Within DFT (r2SCAN), the (110) surface plane of blue gold (AuIn2) (6.9 Å thick layer) is found to have an average nearest-neighbor distance of 2.834 Å, a film thickness (nucleus to nucleus) of 4.919 Å and a minimum interatomic distance of 2.801 Å.
HfScW2Mo2 (Imm2) was studied in DFT (PBEsol), where its formation enthalpy equals -0.1 eV/atom.
Within DFT (PBEsol), the (0001) surface of Ga2Se3 (P6122) (6.4 Å film) is found to have an average nearest-neighbor distance of 2.396 Å, a film thickness (nucleus to nucleus) of 4.260 Å and a minimum interatomic distance of 2.354 Å.
Within DFT (r2SCAN), rock-salt PbSe (001) (Fm-3m) (15.4 Å thick layer) (remark: doubtful: it includes the strain energy of another functional's geometry) is found to have a surface energy γ of 0.2 J/m².
Within DFT (LDA), a neutral missing S atom (VS) (site 1 of 4) in WMoS2Se2 (P3m1) (calculated in a cell of 36 atoms) is found to have a theoretical energy of the lowest unoccupied state relative to the highest occupied state of 0.000 eV.
The (001) surface of Pd (Fm-3m) (7.8 Å film) was studied in PW91 (remark: doubtful: it includes the strain energy of another functional's geometry), where its surface energy γ equals 1.5 J/m². When Pd (fcc, Fm-3m) is measured, the mean surface energy is 2.1 J/m².
InAl3NAs3 (Pmm2) was studied in PET-OMAD-S (machine-learned potential), where its volume equals 20 Å3/atom.
Within DFT (LDA), BaMn2Sb2 (I4/mmm) (remark: not the ground state; doubtful: it includes the strain energy of another functional's geometry) is found to have a formation enthalpy of -0.1 eV/atom.